Cl in an interstitial position in ZrO₂ (zirconium dioxide) (Pca2₁) was studied in HSE06 (remark: a lower state may be missing; a charge may not be stable; the carriers may be the host's own; the host's gap may be too narrow; this method missed its lab check), where its transition level above valence band (-3/-4) equals 5.34 eV and its transition level below conduction band (-3/-4) equals 0.19 eV.

Within PBEsol on HSE06 geometries, S on O's site next to interstitial O in α-quartz SiO2 (P3221) (charge +1, spin 1/2, about C1 symmetry, nucleus: O with 2 Si at 1.59 to 1.63 Å, 2.93 Å from the atom with the most spin) is found to have an isotropic ¹⁷O hyperfine coupling a of -1.48 MHz, an axial ¹⁷O hyperfine coupling b (A∥ = a + 2b) of -3.10 MHz, a quadrupole coupling eQVzz/h of ¹⁷O of -4.66 MHz and a net spin on the atom (in its Voronoi cell) of 0.019 electrons.